{"formula": "Cs2Al2P2S", "sg": "C2/m", "case": "-2% biaxial strain in the (001) plane", "xc": "PET-OMat-S (machine-learned potential)", "lowest ω_opt(Γ) (< 0 if imaginary) [cm^-1]": 41.33}
{"formula": "Sr2Mg2HfScAu4", "sg": "C222", "xc": "HISS+SOC", "theoretical VBM–CBM gap [eV]": 0.0}
{"formula": "Ge₆STe₅", "sg": "C2/m, no. 12", "xc": "MACE-MPA-0 (machine-learned potential)", "lowest ω_opt(Γ) (< 0 if imaginary) [cm^-1]": -97.09}
{"formula": "NaBa₂AgBr₆ (sodium barium silver bromide)", "sg": "R3, no. 146", "case": "P = 1 GPa", "xc": "DD-r²SCANH", "theoretical direct band gap [eV]": 5.803}